First-principles data

With ωB97X-D3(BJ), we obtain for gaseous InF(OH) (name: fluoro(hydroxo)indium) a ZPE of 0.384 eV.

Calculations on an O atom (bonded to 1 In, 1 Ga and 2 Zn; 3.21 Å from the defect) at interstitial H (charge -1; as a hydroxyl; nearest metals Zn at 2.5 Å, Zn at 2.6 Å, Ga at 2.9 Å, In at 3.4 Å and Ga at 3.5 Å) in amorphous In-Ga-Zn oxide (In:Ga:Zn = 1:1:2) with HSE06 on r2SCAN geometries (remark: such values missed their lab check; a learned potential made the glass; metals trap two of the electrons, and in HSE06 such forms are almost never as stable as charge +1) yield a ¹⁷O quadrupole coupling C_Q (eQV_zz/h) of 3.02 MHz.